formula; symmetry; system; functional; remark; result; experiment
gaseous InMe2(StBu)⁻; -; doublet, anion of: (tert-butanethiolato)dimethylindium; ωB97X-D3(BJ); -; zero-point energy 5.263 eV; -
lanthanum disilicide; I41/amd, no. 141; interstitial C; r2SCAN + defect scattering theory; not checked against measurements; "orientationally averaged specific residual resistivity (dilute limit) 24.0 μΩ cm per at.%; a-axis residual resistivity per atomic percent in the dilute limit 23.9 μΩ cm per at.%; out-of-plane (c-axis) residual resistivity per at.%, dilute limit 24.0 μΩ cm per at.%"; -
TiN(100) (clean surface); -; reaction Si(nPr)(OMe)3 → Si(nPr)(OMe)2* + OMe* (Si(nPr)(OMe)3 = trimethoxy(propyl)silane), 1.16 nm² cell, gas at 10 Pa; transition-state theory on rev-vdW-DF2//r2SCAN+rVV10; "this method missed its lab check on sticking probabilities; crowded by its periodic images; the product can fall back, so it assumes a further step that takes 1 s"; "common logarithm of the net per-site reaction rate in s⁻¹ at 150 °C, competition from other reactions ignored -1.6; common logarithm of the net per-site reaction rate in s⁻¹ at 250 °C, competition from other reactions ignored -1.6; common logarithm of the net per-site reaction rate in s⁻¹ at 350 °C, competition from other reactions ignored -3.9; common logarithm of the net per-site reaction rate in s⁻¹ at 450 °C, competition from other reactions ignored -5.6"; -
amorphous Si44N62H26 (a model of SiN:H at 20 at.% H concentration); -; reaction Si-N + CH3OH → Si-OCH3 + H-N of one molecule with one Si-N bond, at one 1.76 Å bond picked as typical, with the attacked Si bonded to 4 N, and the leaving N to 1 H and 2 Si at angles of 103° and 121° to the bond; r2SCAN+rVV10; "barely checked against measurements; the glass is a bond-switching model; probably about 0.2 eV too low, to judge by coupled cluster on molecules; the attacked bond doesn't fully break"; relative TS energy ΔETS (w.r.t. the gas-phase reactant and guest-free glass) 2.54 eV; -
gaseous Se(NH2)(NEtMe); -; name: amido(ethylmethylamido)selenium; ωB97X-D3(BJ); -; "Hirshfeld charge on Se 0.13 e; net Hirshfeld charge on the amido (NH2) group -0.06 e; Hirshfeld fragment charge q(NEtMe) -0.07 e"; -
a-Al2O3/a-SiO2 stack; -; "Al atom (bonded to 4 O at 1.73 to 1.78 Å; 4.8 Å from the defect's centre; 0.9 Å into the amorphous Al2O3 from the interface) at interstitial H (charge -1; 0.5 Å into the amorphous Al2O3 from the interface) in a stack"; PBEsol ΔSCF on HSE06 geometries; "atoms' shifts narrowly missed their lab check; one small model of the interface; includes a wider rearrangement of the stack; the frozen core made Al's shifts 12% off in test molecules"; Al 2p chemical shift due to final-state effects, relative to the same atom in the defect-free system -0.01 eV; -
GaN:Y (16.7 cat%), layered hexagonal structure with the layers fixed flat; -; clamped to the wurtzite phase's (0001) plane at +3% biaxial strain, one quasi-random Ga40Y8N48 cell; r2SCAN+rVV10; -; "ECN of Ga 3.4; average bond length lav of Ga 1.934 angstrom; ECN of Y 4.5; average bond length lav of Y 2.227 angstrom; ECN of N 3.2; average bond length lav of N 1.956 angstrom"; -
gas-phase dissociative electron attachment e⁻ + MgCl(OMe) → MgCl⁻ + OCH3; -; -; PBE0-D3(BJ)//ωB97X-D3(BJ); not checked against measurements; thermochemical threshold at 0 K 2.23 eV; -
CH2C(CH)CH2* on Mo(111); -; -; RPBE//rev-vdW-DF2; the same calculation in rev-vdW-DF2 missed its lab check; energy of formation from CH4(g) and H2(g) 4.26 eV; -
clean W(110); -; "N atom (in C8H23N4Zr; bonded to 2 C and Zr, and to W of the surface; one of 2 alike) of reacted Zr(NMe2)4 (split into C8H23N4Zr (on W) and H (on W)), coverage 0.88 per nm²"; r2SCAN ΔSCF on r2SCAN+rVV10 geometries; "not checked against measurements; other products may be lower"; "N 1s binding energy shift relative to N bonded to 2 C and Zr in gas-phase Zr(NMe2)4, with the work function of the adsorbate-free surface added 0.71 eV; initial-state part of the N 1s shift (relative to N bonded to 2 C and Zr in gaseous Zr(NMe2)4, after adding the adsorbate-free surface's work function) 2.87 eV; final-state (screening) part of the N 1s shift (relative to N bonded to 2 C and Zr in gaseous Zr(NMe2)4, after adding the adsorbate-free surface's work function) -2.16 eV"; -
amorphous ternary oxide containing indium and zinc in a mole ratio of 1 to 1; -; "In atom (bonded to 6 O; 3.96 Å from the defect) at an O vacancy (charge 0; the missing O was bonded to 2 In and 2 Zn; nearest metals Zn at 1.6 Å, In at 2.0 Å, Zn at 2.1 Å, In at 2.3 Å and Zn at 3.4 Å)"; HSE06 on r2SCAN geometries; "such values missed their lab check, which had only other elements; a learned potential made the glass; it may ionize in a larger cell"; ¹¹⁵In nuclear quadrupole coupling constant (C_Q) -162 MHz; -
gas-phase reaction SiCl(CH3)3 + N2H4 → SiCl(CH3)2(NHNH2) + CH4; -; -; r2SCAN-D4//ωB97X-D3(BJ); the same calculation in ωB97M-V missed its lab check on activation energies; Δ‡H at 298 K (singlet PES, referenced to separated reactants) 196.8 kJ mol⁻¹; -
CH3OH* → CH3O* + H* on the Al-terminated Al3Ti(110) surface; -; -; RPBE//rev-vdW-DF2; not checked against measurements; energy of reaction with all species adsorbed separately -0.66 eV; -
gas-phase negative ion formation via e⁻ + SiClI → SiCl + I⁻; -; -; CCSD(T)//ωB97X-D3(BJ); not checked against measurements; thermochemical threshold at 0 K -0.08 eV; -
reaction Ru(C6H6)* + O* → Ru(cyclo[CCHCHCHCHCH])* + OH* on Ru(0001); -; -; optB88-vdW//rev-vdW-DF2; the same calculation in rev-vdW-DF2 missed its lab check; activation energy Ea (reference: reactants adsorbed separately) 1.93 eV; -
a-SiO2 slab with 4.1 surface OH per nm²; -; "tricarbonyl(trimethylenemethane)ruthenium adsorbed on a full inhibitor layer of (tert-butyl)(dimethylamino)dimethylsilane (bound by SiMe2(tBu)(NMe2) + H* → SiC6H15* + C2H7N; 2.1 per nm²), 1.45 nm² cell"; HSE06-D3(BJ)//r2SCAN+rVV10; "not checked against measurements; one patch of a glass that a learned potential made; the slab has a lower form"; adsorption energy of the intact molecule, negative when bound -0.69 eV; -
clean Rh(111); -; "surface Rh atom (bonded to H and 9 Rh, and to Si of the adsorbate; 0.2 Å above the adsorbate-free surface's top heavy atom) beside reacted SiH(NMe2)3 (split into C6H18N3Si (on Rh) and H (on Rh)), coverage 1.01 per nm²"; r2SCAN on r2SCAN+rVV10 geometries; other products may be lower; "atoms-in-molecules (AIM) charge on Rh in the ground state -0.41 e; QTAIM charge of Rh in the presence of the core hole, including the hole's charge -0.44 e"; -
bare CoSi2(111), ending in a Si-Co-Si trilayer; -; "C atom (bonded to 3 H and N; one of 6 alike) of intact adsorbed SiH(NMe2)3, coverage 0.91 per nm²"; RPBE ΔSCF on r2SCAN+rVV10 geometries; "not checked against measurements; at best metastable, as a reacted form is lower; the hole is probably overscreened in this small cell"; ΔEB(C 1s) relative to gas-phase 3DMAS (C bound to 3 H and N), with Φ of the adsorbate-free surface added to the adsorbate's EB 0.13 eV; -
solid-state Y(C5H5)3; -; molecules joined by long bonds, space group P21/c, 8 formula units per primitive cell, hypothetical packing copied from the Ho analogue; r2SCAN+rVV10//rev-vdW-DF2; the same calculation in rev-vdW-DF2 missed its lab check on differences between like compounds; "static sublimation energy without vibrational contributions 136.6 kJ mol⁻¹; sublimation enthalpy at 298 K, estimated as the static lattice energy magnitude minus 2RT 131.7 kJ mol⁻¹"; -
Pd2Si; P-62m; (10-10) surface, outer planes as cut: Si/Pd/Pd/Si at depths of 0.0/0.3/1.5/1.9 Å; r2SCAN+rVV10//rev-vdW-DF2; not checked against measurements; workfunction 4.83 eV; Pd2Si (P-62m): work function = 5.1 eV
gas-phase reaction ZrCpCl3 → ZrCpCl2 + Cl; -; -; rev-vdW-DF2//PBE0-D3(BJ); not checked against measurements; reaction enthalpy ΔrH at T = 298 K 465.4 kJ mol⁻¹; -
Lu3Ni8Al; P63/mmc, no. 194; r2SCAN structure; HSE06; -; average carrier speed at the Fermi level 3.45 ×10⁵ m/s; -
diamond cubic Si; Fd-3m; N on Si's site next to interstitial O, charge +1, Cs symmetry, local vibrational mode: the highest of 3, an asymmetric Si-O-Si stretch; r²SCAN; -; "harmonic wavenumber 1093 1/cm; harmonic vibrational frequency (64-site supercell, single k-point) 1104 1/cm; ¹⁸O-labelled mode wavenumber in the harmonic approximation (label replacing the ¹⁶O of the defect) 1043 1/cm"; -
SiH2Cl/TiSi2(021) adsorption system (C49 phase, Si outermost layer, axes ordered a < c < b); -; -; rev-vdW-DF2; -; "shortest Si-Si bond length at the adsorbate/surface interface 2.30 angstrom; minimum adsorbate–surface Si–Ti distance 2.88 angstrom; minimum adsorbate–surface H–Ti distance 1.97 angstrom; max. Si-H bond length (adsorbate) 1.56 angstrom; Si-Cl bond length of the adsorbed species 2.07 angstrom"; -
SiCl4 on GaN(0001) with 75% of top Ga sites capped by NH2 and 25% by NH3; -; coverage 0.95 per nm², intact; r2SCAN+rVV10; "the slab has an unscreened polarization field; at best metastable, as a reacted form is lower in r2SCAN+rVV10"; "surface preparation energy (distortion to the adsorption geometry) 0.00 eV; adsorbate deformation energy 0.00 eV; interaction energy of the strained adsorbate and surface in the distortion/interaction analysis -0.41 eV; nonlocal dispersion contribution to the adsorption energy -0.28 eV; zero-point vibrational energy difference upon adsorption 0.01 eV; highest normal-mode wavenumber of the adsorbate in the harmonic approximation 619 1/cm"; -
rutile TiO2; P42/mnm; vacancy of Ti, charge 0, spin 1, about C1 symmetry, nucleus: O with 2 Ti at 1.80 Å, 2.49 Å from the atom with the most spin; HSE06; the state is in doubt; "¹⁷O Fermi contact term -0.68 MHz; axial component of the ¹⁷O hyperfine tensor, (A∥ − A_iso)/2 -1.32 MHz; oxygen-17 quadrupole coupling constant (QCC) -1.04 MHz; η 0.45; spin-up minus spin-down electron count in the atom's Voronoi cell 0.013 electrons; integrated p spin density inside the atomic PAW sphere 0.011 electrons"; -
GaAs (space group F-43m) doped with O to 1.4×10²¹ cm⁻³ (6.25% substitution of As); -; periodic array of neutral dopants, at the undoped r2SCAN lattice, no spin-orbit coupling; LAK on r2SCAN geometries; "not checked against measurements; its carriers are neither clearly free nor bound"; energy of the L-point electron valley measured from the conduction-band edge, without doping 0.276 eV; -
insertion channel of the gas-phase SiCl2 + NbCl5 reaction leading to Nb(SiCl3)Cl4; -; -; ωB97X-D3(BJ); -; "r_Nb–Cl (broken bond, product geometry) 4.05 angstrom; MBO(Nb···Cl) for the cleaved bond in the product 0.03; length of the newly formed Nb–Si bond in the product 2.57 angstrom; Nb–Si Mayer bond order in the product (new bond) 0.92; length of the newly formed Si–Cl bond in the product 2.03 angstrom; Si–Cl Mayer bond order in the product (new bond) 1.23"; -
Nb(110) with 3.3×10¹⁴ F/cm² on its terrace; -; etch step *NbOF2 + *F → NbOF3(g) (the Nb is an adatom, and takes F from the terrace), 1.23 nm² cell; RPBE//r2SCAN+rVV10; "not checked against measurements; its electronic state is in doubt"; "activation barrier 0.51 eV; reverse barrier height referenced to the adsorbed products 0.24 eV; max_(i<j) (Ej − Ei) along the reaction path, including desorption 1.79 eV"; -
the first transition state in the aqueous cleavage of the Si-N bond of Si(NH2)3-NHSiH3 (a cluster model of silicon nitride) by water (helped by H2SO4); -; "3 further explicit waters, etchant at 1 mol/L, its parts already together, associative path; at this point: Si-O forms"; B3LYP-D4/C-PCM; -; "Si–N(leaving group) distance 1.683 angstrom; unsigned wavenumber of the imaginary mode 45 1/cm; length of the partially formed Si-O bond 2.588 angstrom; angle between the forming bond and the leaving-group bond 80 degrees"; -
Cl loss from CaCl2⁺ to give CaCl⁺ in the gas phase; -; -; ωB97M-V//ωB97X-D3(BJ); not checked against measurements; E_diss at 0 K 1.19 eV; -
glassy La2Si2O7; -; reaction Si-O + H2O → Si-OH + H-O of one molecule with one Si-O bond, at one 1.59 Å bond picked for a low transition state, with the attacked Si bonded to 4 O, and the leaving O to 1 Si and 2 La at angles of 105° and 141° to the bond, at the transition state; r2SCAN+rVV10; "a learned potential made the glass; other bonds change too; the attacked bond doesn't fully break; a higher saddle may lie on the way"; "partial charge of the attacked silicon from Bader analysis 3.22 e; QTAIM charge of the leaving O atom -1.49 e; Bader charge q of the O from the incoming molecule -1.35 e; Bader effective charge of the H atom that undergoes transfer 0.66 e"; -